Si6C5Ge (space group Pmm2), Ga substituting for Si (site 2 of 4), 8.33% Ga | PBEsol | density of states within about 0.4 eV of the Fermi level: 0.045 states/eV per atom
Fe2AsCl, sheet | PBE | density of states within about 0.4 eV of the Fermi level: 0.505 states/eV per atom | spin polarisation near the Fermi level: 22.01 % | largest spin moment on one atom: 2.348 μB
hafnium molybdenum lead sulfide HfMoPb2S4 (space group P-6m2), neutral Mo monovacancy (V(Mo)), 32-atom supercell | PBE | density of states within about 0.4 eV of the Fermi level: 0.523 states/eV per atom
Nb2CN (space group Imm2) | r2SCAN | density of states within about 0.4 eV of the Fermi level: 0.482 states/eV per atom